When WC-type MoN [P-6m2] is calculated with r²SCAN, the directionally averaged linear thermal expansion coefficient αL at 1000 K is 9.5 ×10⁻⁶ K⁻¹ and the directionally averaged linear thermal expansion coefficient αL at 1300 K is 9.6 ×10⁻⁶ K⁻¹.
We ran r²SCAN on Ag2MgSnS4 [I-4] and found that its directionally averaged linear thermal expansion coefficient αL at 100 K is 1.1 ×10⁻⁶ K⁻¹, its directionally averaged linear thermal expansion coefficient αL at 200 K is 4.6 ×10⁻⁶ K⁻¹, its directionally averaged linear thermal expansion coefficient αL at 300 K is 5.7 ×10⁻⁶ K⁻¹, its directionally averaged linear thermal expansion coefficient αL at 400 K is 6.2 ×10⁻⁶ K⁻¹, its directionally averaged linear thermal expansion coefficient αL at 500 K is 6.5 ×10⁻⁶ K⁻¹ and its directionally averaged linear thermal expansion coefficient αL at 700 K is 6.7 ×10⁻⁶ K⁻¹.
We ran r²SCAN+rVV10 on orthorhombic diantimony triselenide [Pnma] and found that its directionally averaged linear thermal expansion coefficient αL at 100 K is 14.2 ×10⁻⁶ K⁻¹, its directionally averaged linear thermal expansion coefficient αL at 200 K is 15.2 ×10⁻⁶ K⁻¹, its directionally averaged linear thermal expansion coefficient αL at 300 K is 15.4 ×10⁻⁶ K⁻¹, its directionally averaged linear thermal expansion coefficient αL at 400 K is 15.4 ×10⁻⁶ K⁻¹, its directionally averaged linear thermal expansion coefficient αL at 500 K is 15.5 ×10⁻⁶ K⁻¹ and its directionally averaged linear thermal expansion coefficient αL at 700 K is 15.5 ×10⁻⁶ K⁻¹.
We ran r²SCAN on Co2FeSi [Fm-3m] and found that its directionally averaged linear thermal expansion coefficient αL at 1000 K is 8.9 ×10⁻⁶ K⁻¹ and its directionally averaged linear thermal expansion coefficient αL at 1300 K is 8.8 ×10⁻⁶ K⁻¹.